At the r²SCAN+U level, Sc3VO6 [Ibca] (remark: the magnetic order is undecided) shows a net spin moment of 0.00 μB/atom.
According to DFT (r2SCAN), the zirconium titanium nitride ZrTiN [Pmmn, orthorhombic] has a net spin moment of 0.00 μB/atom.
According to DFT (r2SCAN), the holmium tantalum nitride HoTaN2 [Pnma, orthorhombic] (remark: 4f moments left out) has a net spin moment of 0.00 μB/atom.
According to DFT (r2SCAN), the scandium zirconium tin silicide ScZr30Sn18Si5 [R-3m, rhombohedral] has a net spin moment of 0.00 μB/atom.
At the rev-vdW-DF2 level, Ge2Te3 [R-3m, rhombohedral] shows a net spin moment of 0.00 μB/atom.
According to HSE06+D3, Zn4Te3Se [P-43m, cubic] has a net spin moment of 0.00 μB/atom.
According to DFT (r2SCAN), CrVS3 [R-3] has a net spin moment of 0.40 μB/atom.
At the DFT (r2SCAN) level, the cerium zirconium nitride Ce2ZrN3 [Immm, orthorhombic] (remark: the magnetic order is undecided) shows a net spin moment of 0.17 μB/atom.
According to DFT (r2SCAN), Na3Au2Pb [Fmm2] has a net spin moment of 0.00 μB/atom.
According to optB86b-vdW, CdI2-type SiS2 [P-3m1] has a net spin moment of 0.00 μB/atom.
At the hybrid DFT (HSE06) level, Nd2MgSnO6 [P21/c] (remark: 4f moments left out) shows a net spin moment of 0.00 μB/atom.
According to DFT (r2SCAN), bismuth tantalate [Pnna, orthorhombic] has a net spin moment of 0.00 μB/atom.
According to r²SCAN+rVV10, layered LiMoO2 [R-3m, rhombohedral] has a net spin moment of 0.00 μB/atom.
According to DFT (r2SCAN), the Y-Co-Bi compound Y6CoBi2 [Imm2, orthorhombic] has a net spin moment of 0.42 μB/atom.
At the r²SCAN+rVV10 level, CaSc4O6 [Cmcm] shows a net spin moment of 0.00 μB/atom.
According to DFT (r2SCAN), the Y-Mg-Rh compound Y4Mg3Rh2 [P2/m, monoclinic] has a net spin moment of 0.00 μB/atom.